- an extra Ni atom in hydrogenated amorphous silicon nitride (SiN:H) with 20% H, charge +2, Fermi level at mid-gap, mean over cells' lowest sites: PBEsol on r2SCAN geometries (remark: not checked against measurements; the glass is a bond-switching model; the guest binds to a flaw of the glass in some cells) E_sol (ref. bulk Ni) 3.40 eV, E_sol vs. isolated Ni atom -2.06 eV
- amorphous Al2O3 with 7.2 OH/nm², inhibitor layer of benzenethiol (bound by PhSH + OH* → C6H5S* + H2O), inhibitor coverage 0.9 nm⁻² (molecules), 1.11 nm² cell: r2SCAN+rVV10 (remark: one patch of a glass that a learned potential made; the slab has a lower form) vacuum-aligned highest occupied level of the slab -5.63 eV, conduction band minimum of the slab relative to vacuum -2.43 eV